Calculated properties

Calculations on a C atom (in a molecule with no bond to the surface; bonded to 3 H and C) of intact adsorbed BuOH on a-SiO2 (4.1 OH/nm²) (adsorbate coverage of 0.69 per nm²) with r²SCAN+rVV10 (remark: one small patch, and a learned potential made the glass; the surface is metastable, as it has a lower form) yield a bond length d(C-H) of 1.09 angstrom, a r(C-C) of 1.52 angstrom and a height z (z = 0 at the top heavy atom of the adsorbate-free surface) of -1.4 angstrom.